{"compound": "alpha-MnAs", "space_group": "P63/mmc, No. 194", "method": "r2SCAN meta-GGA", "dNN(Mn–As) [Å]": 2.59}
{"compound": "Ca2MnI6", "space_group": "R-3", "method": "r2SCAN+U+rVV10", "dNN(Mn–I) [Å]": 2.95, "dNN(Ca–I) [Å]": 3.12}
{"compound": "CsY(SeO4)2", "space_group": "P-3m1", "method": "r2SCAN meta-GGA", "dNN(Se–O) [Å]": 1.61, "dNN(Y–O) [Å]": 2.23, "dNN(Cs–O) [Å]": 3.38}
{"compound": "MnVSbO6", "space_group": "Pbcn", "method": "r2SCAN+U", "dNN(V–O) [Å]": 1.68, "dNN(Sb–O) [Å]": 1.97, "dNN(Mn–O) [Å]": 2.11}
{"compound": "IrSr3Ba", "space_group": "Cmc21, No. 36", "method": "r2SCAN+rVV10", "dNN(Ba–Ir) [Å]": 2.79, "dNN(Sr–Ir) [Å]": 2.95}
{"compound": "SnZrSeS3", "space_group": "Pmn21, No. 31", "method": "r2SCAN+rVV10", "dNN(Zr–S) [Å]": 2.54, "dNN(Sn–S) [Å]": 2.58, "dNN(Sn–Se) [Å]": 2.65}
{"compound": "MnPtSb", "space_group": "F-43m", "method": "r2SCAN meta-GGA", "dNN(Mn–Pt) [Å]": 2.69, "dNN(Pt–Sb) [Å]": 2.69}
{"compound": "Ge", "space_group": "P43212, No. 96", "method": "r2SCAN meta-GGA", "first-neighbor distance r(Ge–Ge) [Å]": 2.48}
{"compound": "ZrHf3Se8", "space_group": "R-3m, No. 166", "method": "r2SCAN+rVV10", "dNN(Hf–Se) [Å]": 2.67, "dNN(Zr–Se) [Å]": 2.69}
{"compound": "ScFeO2Br2", "space_group": "Pmm2, No. 25", "method": "r2SCAN+U+rVV10", "dNN(Fe–O) [Å]": 2.01, "dNN(Sc–O) [Å]": 2.04, "dNN(Fe–Br) [Å]": 2.54, "dNN(Sc–Br) [Å]": 2.64}
{"compound": "EuSb2F12", "space_group": "C2, No. 5", "method": "r2SCAN+rVV10", "dNN(Sb–F) [Å]": 1.86, "dNN(Eu–F) [Å]": 2.41}
{"compound": "Cd4TeSe3", "space_group": "Pmm2, No. 25", "method": "r2SCAN+rVV10", "dNN(Cd–Se) [Å]": 2.64, "dNN(Cd–Te) [Å]": 2.79}